{"compound": "O vacancy with 2 N in place of 2 O beside it near the interface of monoclinic HfO2(001) on amorphous SiO2", "system": "0.2 Å into the monoclinic HfO2 from interface 1", "method": "hybrid DFT (HSE06)", "remark": "one site in one model; the defect moves or rebonds away from this site", "net spin moment, q = -2 [μ_B]": 0.00}